Calculated properties

At the GFN1-xTB (tight binding) level, tetragonal SnC3Si12 (space group I-4m2, #119) shows an E_mix (ref. SnSi3 and CSi3, both P-4m2) of 85.96 meV per atom.